Computed values

HSE06 hybrid DFT gives ordered Ga₀.₈Al₀.₂As₀.₂Sb₀.₈ [Imm2] a calculated VBM–CBM gap of 0.92 eV.
r²SCAN+rVV10 predicts that ordered Ge₀.₅Sn₀.₅Se₀.₅Te₀.₅ [P6₃mc] has a calculated VBM–CBM gap of 0.63 eV.
r²SCAN+SOC gives SrCa₃Pt₂Pd [R-3m] (25% unlike-species pairs, R-3m ordering) a calculated VBM–CBM gap of 0.00 eV.
r²SCAN+D3(BJ) gives ordered Rb₁.₅Na₀.₅AuAs [Pm] a calculated VBM–CBM gap of 1.03 eV.
DFT (PBEsol) gives Ta₂V₄FeIr [Pm] (under uniaxial strain of +0.5% in the [010] direction) a calculated VBM–CBM gap of 0.00 eV.
HSE06 hybrid DFT predicts that ordered MnGaAl₀.₅In₀.₅ [Pmm2] (0% unlike-species pairs, Pmm2 ordering) has a calculated VBM–CBM gap of 0.00 eV.
HSE06 hybrid DFT predicts that CsGeSbCl6 [P312] (on the lattice of CsGeSbBr6) has a calculated VBM–CBM gap of 3.57 eV.
PBEsol+SOC gives Mn₂CoGe [P4/mmm] ((001) plane strained biaxially by -3%) a calculated VBM–CBM gap of 0.00 eV.
DFT-LDA predicts that Sc₄Ir₂Tl [R-3m] has a calculated VBM–CBM gap of 0.00 eV.
optPBE-vdW predicts that SC16 GaAs has a calculated VBM–CBM gap of 0.00 eV. When GaAs (phase not stated) is measured, the band gap is 1.42 eV (298 K, direct, high purity).
HSE06 hybrid DFT predicts that NbCo₃NiAg [R3m] (at a pressure of 2 GPa) has a calculated VBM–CBM gap of 0.00 eV.
HSE06 hybrid DFT gives G-phase MnAl₁₂ (ε_biax = +1.5% in the (001) plane, all other strains zero) a calculated VBM–CBM gap of 0.00 eV.
HSE06 hybrid DFT predicts that K₂CdSnI₆ [R3] ((0001) plane strained biaxially by -1%) has a calculated VBM–CBM gap of 1.86 eV.
v2-sregTM gives Zr₂PdSi₂ [Immm] (at a pressure of 3 GPa) a calculated VBM–CBM gap of 0.00 eV.
HSE06+D3 gives rhombohedral Se [R-3] (at a pressure of 4.5 GPa) (remark: doubtful: two programs disagree under rev-vdW-DF2) a calculated VBM–CBM gap of 1.85 eV. When Se (rhombohedral (Se6 rings), R-3) at ambient pressure is measured, the band gap is 1.9 eV.
HSE06 hybrid DFT gives YRh2B2C [I4/mmm] (at 20 GPa) a calculated VBM–CBM gap of 0.00 eV.